Calculations on a neutral N monovacancy (6-fold site) in Zr3TiNb3N8 (No. 166) (30-atom simulation cell) with DFT (r2SCAN) (remark: doubtful: the cells may differ in a second way, such as a distortion that only some of them made, so their differences needn't come from the stated change) yield an electronic density of states near the Fermi level (within about 0.4 eV) of 0.337 states/eV per atom.

Calculations on a neutral Si-on-Te antisite in Mg2SiTe4 (No. 121) (56-atom host supercell, chemical potentials taken from the elemental phases) with hybrid DFT (HSE06) (remark: doubtful: it includes the strain energy of another functional's geometry) yield a defect formation enthalpy ΔHf of 2.68 eV.

With rev-vdW-DF2, we obtain for Ba2GaAl (No. 160) an electronic density of states near the Fermi level (within about 0.4 eV) of 0.845 states/eV per atom.

With vdW-DF-cx, we obtain for the (001) surface plane of Pd4Au (No. 71) (20.8 Å slab) an E_vac − EF of 5.12 eV.

With r2SCAN+SOC, we obtain for LaCr2P2 (No. 139) a magnetization M of 0.65 μB/atom.

With r2SCAN+SOC, we obtain for the (10-10) surface plane of HfRhGe (No. 189) (17.0 Å slab) an E_vac − EF of 3.98 eV.

With DFT (r2SCAN), we obtain for an Ag dopant on a Sn site in perovskite barium metastannate (1/7 substitution) a unit-cell edge length a of 4.135 Å, an average of the 6 shortest interatomic distances from the doping site of 2.105 Å and a relative change in volume per atom of 0.242 %.

Calculations on an Ir dopant on an Al site in C11b Cr2Al (1/9 substitution) with hybrid DFT (HSE06) yield an electronic density of states near the Fermi level (within about 0.4 eV) of 0.494 states/eV per atom.

With DFT (LDA), we obtain for ZnOsF6 (No. 143) a magnetization M of 0.25 μB/atom.

Calculations on Cr8N (P42/mnm) with DFT (r2SCAN) yield a unit-cell edge length a of 8.280 Å, a c-axis length of 2.838 Å, a crystallographic density Dx of 7.341 g/cc, an average nearest-neighbour interatomic distance of 2.097 Å and a shortest interatomic distance of 1.861 Å.

Calculations on LaNiAu2 (No. 63) with OFR2 yield a calculated band gap Eg of 0.00 eV.

With DFT (r2SCAN), we obtain for a slab model of the (100) surface of EuZnSbF (≈8 Å thick, Sb → Bi substitution at the outermost Sb sites) an ionization energy of 2.96 eV.

With MS0, we obtain for beta-Mn3Al9Si a highest spin moment of any atom of 1.826 μB.

Calculations on Sb substituting for Pb (site 1 of 2) in KTlPb2Br6 (R3) (1 in 6) with hybrid DFT (HSE06) yield a calculated largest gap near EF of 2.018 eV, a calculated highest occupied to lowest unoccupied eigenvalue gap of 0.000 eV, a net magnetic moment of the simulation cell (spin only) of 1 μB and a highest spin moment of any atom of 0.475 μB.

Calculations on Ag2SiSe3 (No. 14) with PET-OMat-S (machine-learned potential) yield a lowest optical-branch frequency at the BZ center (negative for an imaginary mode) of 20.48 cm^-1.

Calculations on the (100) surface plane of orthorhombic silver indium disulfide (10.5 Å slab) with HSEsol yield an ionization energy of 6.37 eV.

Calculations on TiAl3Cu (No. 8) with EAM (force field) yield a Debye temperature (elastic) of 383.2 K.

With SCAN+rVV10, we obtain for CrIr2Rh (No. 119) an electronic density of states near the Fermi level (within about 0.4 eV) of 0.861 states/eV per atom, a DOS spin polarization near EF of 19.18 % and a highest spin moment of any atom of 2.227 μB.

Calculations on a 2D sheet of Li2SeI6 (No. 148) (N = 2 layers) with rVV10 yield an ionization energy of 6.35 eV.

Calculations on ThOsSi3 (I4mm) with hybrid DFT (HSE06) yield an electronic density of states near the Fermi level (within about 0.4 eV) of 0.270 states/eV per atom.

Calculations on a Ta dopant on a vanadium site in NbVO5 (No. 62) (1/4 substitution) with DFT (PBEsol) yield a substitutional energy of -0.97 eV.

With r2SCAN+rVV10, we obtain for a neutral Ge monovacancy (next to 3 Co, 2 Ge and 6 Pd) in PdCoGe (No. 189) (27-atom host supercell, chemical potentials taken from the elemental phases) (remark: not the ground state; doubtful: it includes the strain energy of another functional's geometry) a defect formation enthalpy ΔHf of 0.92 eV.

Calculations on TaNb3C2 (No. 31) with r2SCAN+rVV10 yield a formation energy per atom of -0.66 eV per atom.

Calculations on a Sc dopant on a Nb site in Zr3NbCu2 (No. 123) (1/4 substitution) with PET-MAD-S 1.6 (machine-learned potential) yield a substitutional energy of 0.12 eV.